Computed values

- the gas-phase ion-pair formation e⁻ + GeCl2(NH3) → GeCl2⁻ + NH3⁺ + e⁻: r²SCAN-D4//ωB97X-D3(BJ) (remark: not checked against measurements) thermochemical threshold energy at 0 K 9.30 eV
- a-Si₂N₂O, reaction Si-O + NH3 → Si-NH2 + H-O of one molecule with one Si-O bond, for one 1.63 Å Si–O bond selected for low transition-state energy, attacked Si coordinated by 3 O and 1 N, leaving O by 2 Si, Si–O–Si angle 122°: PBE0-D3(BJ) on r²SCAN+rVV10 geometries (remark: barely checked against measurements; a learned potential made the glass; probably about 0.2 eV too low, to judge by coupled cluster on molecules; the attacked bond doesn't fully break) transition-state energy (relative to the free gas and the empty glass) 0.39 eV, activation barrier (from the molecule's lowest state beside the bond) 1.43 eV
- amorphous In-Ga oxide (In:Ga = 2:1), O atom (bonded to 3 In; 3.73 Å from the defect) at an O vacancy holding two H (charge 0; as two H on metals; the missing O was bonded to 3 In and 1 Ga; nearest metals Ga at 1.9 Å, In at 2.2 Å, In at 2.3 Å, In at 2.5 Å and In at 3.4 Å): DFT-r2SCAN (remark: not checked against measurements; a learned potential made the glass; with the core hole its sign may differ) initial-state O 1s binding-energy shift (relative to its element's mean in the defect-free film) -0.35 eV, initial-state O 1s binding-energy shift (relative to the same atom without the defect) 0.03 eV
- bare W(110) vs. amorphous Si₃N₄ (4.3 nm⁻² NH₂, 4.3 nm⁻² NH), initial uptake of Mo(C6H6)2 after the inhibitor bis(dimethylamino)dimethylsilane (100 Pa; a layer with a one-molecule gap in each cell wherever it stays), precursor partial pressure 10 Pa: transition-state theory on optB88-vdW//r²SCAN+rVV10 (no better than guessing on published processes) (remark: r2SCAN+rVV10 missed its lab check on sticking probabilities; first steps on ideal surfaces, not a film's selectivity; one patch of a glass that a learned potential made; the limits are for a further step that takes 1 s or no time; the slab has a lower form; this approach missed its lab check on selectivity; uptake on Si3N4 may be too low; uptake on W(110) may be too high) lower limit of log10 of the uptake rate on W(110) over that on Si3N4 (150 °C) 15.0, lower limit of log10 of the uptake rate on W(110) over that on Si3N4 (250 °C) 13.1, lower limit of log10 of the uptake rate on W(110) over that on Si3N4 (350 °C) 11.8, upper limit of log10 of the uptake rate on W(110) over that on Si3N4 (150 °C) 17.5, upper limit of log10 of the uptake rate on W(110) over that on Si3N4 (250 °C) 15.0, upper limit of log10 of the uptake rate on W(110) over that on Si3N4 (350 °C) 13.3
- Ni⁺ + H⁻ ion-pair channel in gas-phase electron–NiH collisions: CCSD(T)//ωB97X-D3(BJ) (remark: not checked against measurements) thermochemical threshold energy at 0 K 9.75 eV
- CoAl (space group Pm-3m): DFT-PBEsol bulk density of states at the Fermi level 0.343 states/(eV atom)
- baddeleyite-type hafnia, substitutional iridium on the hafnium site (IrHf), overall spin moment 1 μB when the defect charge is -2, 0 μB when it is -3: DD-r²SCAN (remark: one charge is never the lowest (negative U)) mass-weighted displacement ΔQ between the charge states (-2/-3) 3.26 amu^½ Å, largest displacement of an atom between the charge states (-2/-3) 0.17 Å
- the gas-phase dissociation CH2CHO → HCO + CH2, parent molecule: vinoxy radical: CCSD(T)//ωB97X-D3(BJ) (remark: not checked against measurements) bond dissociation energy at 0 K 4.19 eV
- clean NiAl(110), O atom (bonded to H and C, and to Al of the surface) of intact adsorbed CF3COOH, adsorption density 1.08 nm⁻²: PBEsol ΔSCF on r²SCAN+rVV10 geometries (remark: not checked against measurements) core-level O 1s binding-energy shift (relative to O bonded to H and C in gaseous CF3COOH, after adding the adsorbate-free surface's work function) -3.51 eV
- rearranged form of fluorinated monoclinic ZrO2(-111), with F, after adsorbing 1.5 HF per nm², removal of one surface atom as ZrF4(g), 1.33 nm² cell: r²SCAN+rVV10 (remark: not checked against measurements; an upper bound) removal energy (at the easiest site found, with any ligands taken from the surface) 3.05 eV
- Al (space group Fm-3m), free-standing 0.71 nm thick (110) film, 5 atomic layers, 300 K, current along [1-10]: RPBE on rescaled r²SCAN geometries (remark: not checked against measurements) ballistic conductance per width 12.4 G₀/nm, ballistic conductance per cross-sectional area 1.34 ×10¹⁵ S/m², ratio to the bulk's ballistic conductance per area 0.929, ratio to the bulk's conductivity (at the same constant relaxation time) 0.903
- aqueous reaction with reactants HF and SiH₂(GeH₃)₂ and products SiH₂F(GeH₃) and GeH₄, solutes in molecular (undissociated) form, 1 M in pure water, implicit solvation only: PBE0-D3(BJ)/SMD//B3LYP-D4 (remark: checked against only a few measurements; the continuum hydrates HF too weakly) Gibbs energy of reaction at 25 °C -72.5 kJ/mol
- gas-phase reaction CH3CH(CH3)NCHCHO → CH3C(CH3)NCHCHO + H: r²SCAN-D4//PBE0-D3(BJ) (remark: not checked against measurements) reaction enthalpy at 298 K 289.4 kJ/mol
- MgPt₅P (magnesium platinum phosphide) (space group P4/mmm, #123), cell and coordinates from the r²SCAN meta-GGA: LAK + Boltzmann transport with a constant relaxation time (remark: the same calculation in r2SCAN missed its lab check on Hall coefficients for a constant mean free path) ordinary weak-field Hall coefficient at 295 K (negative if electron-like) (field along a) 4.71 ×10⁻¹⁰ m³/C, ordinary weak-field Hall coefficient at 295 K (negative if electron-like) (field along c) 0.735 ×10⁻¹⁰ m³/C, ordinary weak-field Hall coefficient at 295 K (negative if electron-like) (averaged over directions) 3.39 ×10⁻¹⁰ m³/C
- TaI₄ adsorbed on the N-terminated (101̄1) surface of ε-TaN: optB88-vdW//rev-vdW-DF2 (remark: the same calculation in rev-vdW-DF2 missed its lab check; some starts fell apart, so it may be short-lived) adsorption energy (negative if bound) -5.49 eV, formation energy (against Ta(s), HI(g) and H2(g)) -7.84 eV
- amorphous indium-zinc oxide (1:3 In:Zn), O atom (neighbours Zn at 2.00 Å (which has 5 O), In at 2.03 Å (5 O), In at 2.05 Å (4 O); 2.31 Å from the defect) at an O vacancy (charge +2; the missing O was bonded to 2 In and 2 Zn; nearest metals In at 2.1 Å, Zn at 2.6 Å, Zn at 2.6 Å, In at 2.7 Å and Zn at 3.2 Å), broadening of 1 eV, energy axis shifted so the ZnO peak matches experiment: r²SCAN with half a core hole (remark: not checked against measurements; a learned potential made the glass; includes a lasting rearrangement of the glass) peak cross-section of the O K-edge absorption (1st of 4 peaks) 0.74 Mb, peak cross-section of the O K-edge absorption (2nd of 4 peaks) 0.78 Mb, peak cross-section of the O K-edge absorption (3rd of 4 peaks) 1.00 Mb, peak cross-section of the O K-edge absorption (4th of 4 peaks) 0.45 Mb
- amorphous InGaZnO4 of low density (5.24 g/cm³), O atom (bonded to 2 In and 1 Zn; 3.06 Å from the defect) at interstitial H (charge -1; as H on metal; nearest metals Ga at 1.6 Å, In at 2.7 Å, Ga at 2.7 Å, Ga at 2.9 Å and Zn at 2.9 Å): HSE06 on r²SCAN geometries (remark: such values missed their lab check; a learned potential made the glass; usually not the lowest form at this charge) quadrupole coupling C_Q of ¹⁷O 4.58 MHz
- gas-phase ligand exchange between WOF₄ and AlH₃ to form WH(O)F₃ and AlH₂F: transition-state theory with Eckart tunneling on PW6B95-D3(BJ)//ωB97X-D3(BJ) (remark: not checked against measurements; in ωB97M-V at 300 °C it's limited by collisions, so only an upper bound; overstated, as the saddle lies below the reactants) log10 of the rate constant in cm³ molecule⁻¹ s⁻¹ (100 °C, high-pressure limit) -9.4, log10 of the rate constant in cm³ molecule⁻¹ s⁻¹ (200 °C, high-pressure limit) -9.3, log10 of the rate constant in cm³ molecule⁻¹ s⁻¹ (300 °C, high-pressure limit) -9.3, log10 of the rate constant in cm³ molecule⁻¹ s⁻¹ (400 °C, high-pressure limit) -9.2
- Si(100)-(2×1), with one Cl on each dimer atom, butanethiol adsorbed, 1.18 nm² cell: optB88-vdW//r²SCAN+rVV10 (remark: not checked against measurements) molecular adsorption energy (negative if bound) -0.47 eV
- single K atom on free-standing graphene with an N-doped divacancy (4 rim C atoms replaced by N), relaxed adsorption geometry: r²SCAN+rVV10 (remark: this method missed its lab check) distance from the sheet's mid-plane 1.84 Å
- isolated system of one neutral xenon atom and one neutral iridium atom, state: lowest found, energy reference: free atoms: scalar-relativistic ωB97M-V (remark: not checked against measurements) interaction energy (0.9 Å apart) 529.6 eV, interaction energy (1 Å apart) 336.8 eV, interaction energy (1.1 Å apart) 215.7 eV
- an isolated pair of neutral Ca and Xe atoms, lowest electronic state found, relative to the separate atoms: scalar-relativistic r²SCAN (remark: not checked against measurements) interaction energy (3.25 Å apart) 0.279 eV, interaction energy (3.5 Å apart) 0.173 eV, interaction energy (3.75 Å apart) 0.107 eV, interaction energy (4 Å apart) 0.063 eV, interaction energy (4.4 Å apart) 0.021 eV
- dried amorphous SiO2, with strained, exposed Si and 1.4 free OH per nm², reaction Si2H6 → SiH2(SiH3)* + H* (opening one of the surface's Si-O bonds), 1.45 nm² cell: ωB97M-V//r²SCAN+rVV10 with a CCSD(T) cluster correction (remark: r2SCAN+rVV10 missed its lab check on barriers; one patch of a glass that a learned potential made; the slab has a lower form) transition-state energy (relative to the separated reactants) -0.08 eV
- H/Ge(110) at a coverage of one H on every top-layer Ge atom, etch step (*Ge)(*GeH)2GeH + H2O(g) → (*GeH)2GeH(OH) + *GeH (H2O breaking the Ge-Ge back bond), lateral cell size: 1.36 nm²: HSE06-D3(BJ)//r²SCAN+rVV10 with a ωB97M-V cluster correction (remark: not checked against measurements) adsorption energy before reaction (negative if bound) -0.13 eV, reaction energy (from the separated reactants to the product) 0.63 eV
- bixbyite yttria, substitutional tin on the yttrium site (SnY), charge -1, on the Y site with 6 O at 2.28 Å, atom: Sn with 6 O at 2.37 to 2.55 Å, part of the defect: r²SCAN ΔSCF (remark: such values missed their lab check, which had only other elements) core-level Sn 3d binding-energy shift (relative to Sn on Y's site at charge +1) -1.41 eV, initial-state part of the Sn 3d shift (relative to Sn on Y's site at charge +1) -1.19 eV, final-state (screening) part of the Sn 3d shift (relative to Sn on Y's site at charge +1) -0.22 eV
- ditantalum nitride (space group P3̄1m, #162), solute Ti atoms, element-rich limits at μi = μi(pure element) or where a vacancy formation energy reaches zero, other compounds neglected: PBEsol on r²SCAN geometries (remark: the same calculation in r2SCAN missed its lab check) equilibrium activation energy of diffusion by Ta vacancies, from its most stable site (Ta-rich) 6.33 eV, equilibrium activation energy of diffusion by Ta vacancies, from its most stable site (N-rich) 4.74 eV
- Al substituting for Ni at the coincidence interface of NiAl(110) with Ta-terminated WC-type TaN(0001), 1 antisite/1.51 nm², 13:20 surface-cell match, twist angle 16.1°, strain in TaN of 1.5% and -0.6%: DFT-PBEsol (remark: the same calculation in r2SCAN missed its lab check; an idealized interface, with no sites tried inside the TaN; the conductor would break within itself first) Rice-Wang change in the work of separation per antisite atom (negative if embrittling) (antisite atom on the TaN fracture surface) 0.10 eV
- O at the (10-12)[1-210] symmetric tilt grain boundary in hcp Ti, most stable interstitial site, one solute atom per 0.81 nm²: DFT-r2SCAN (remark: this method missed its lab check; the host has moments that may be an artifact) segregation energy from an interstitial site in bulk Ti (negative if bound) -0.10 eV
- β-Si₃N₄(0001) surface with 6.0 NH₂ and 6.0 NH groups per nm², surface N atom (bonded to 2 H and Si, and to F of the adsorbate; donating an H bond to F; level with the adsorbate-free surface's top heavy atom) beside reacted ClF3 (split into ClF2 (with no bond to the surface) and F (on N)), adsorption density 0.67 nm⁻²: r²SCAN ΔSCF on r²SCAN+rVV10 geometries (remark: its lab check passed, but had no case like this; other products may be lower; less sure, as electrons probably drifted into a level that the hole pulls down) core-level N 1s binding energy (from the vacuum level of the adsorbate-free surface, calibrated to one measured line) 406.13 eV, core-level N 1s binding-energy shift (relative to the substrate's own line) 5.71 eV, final-state (screening) part of the N 1s shift (relative to the substrate's own line) 0.47 eV
- aqueous Si-Ge scission with F⁻ as the etching species (SiH(OH)₂-GeH₃ cluster for SiGe), associative pathway, 3 additional explicit waters, etchant concentration 1 mol/L: ωB97M-V/C-PCM//B3LYP-D4 (remark: this method missed its lab check) Gibbs energy of the reactant complex relative to the separated reactants (25 °C) 9.3 kJ/mol, Gibbs energy of the first transition state relative to the separated reactants (Si-F forms, 25 °C) 34.2 kJ/mol, Gibbs energy of the first intermediate relative to the separated reactants (adduct, 25 °C) 21.5 kJ/mol, Gibbs energy of the second intermediate relative to the separated reactants (with the bond broken and a new group on the center, 25 °C) -14.8 kJ/mol, Gibbs energy of the third transition state relative to the separated reactants (H transfer, 25 °C) -0.4 kJ/mol, Gibbs energy of the product complex relative to the separated reactants (25 °C) -71.8 kJ/mol
- P21/c monoclinic phase of HfO₂ with Tm dopants at 12.5% of cation sites and charge-neutralizing O vacancies at 3.12% of sites, relaxed lattice parameters and positions (zero stress), one Hf₂₈Tm₄O₆₂ SQS, no configurational averaging: DFT-r2SCAN mean static permittivity (at fixed strain) 17.3, lowest principal static permittivity (at fixed strain) 15.0, middle principal static permittivity (at fixed strain) 17.7, highest principal static permittivity (at fixed strain) 19.2
- SiH₂Br/Mo(111) adsorption system: rev-vdW-DF2 (remark: this method missed its lab check; some starts fell apart, so it may be short-lived) formation energy (against SiH4(g), HBr(g) and H2(g)) -2.95 eV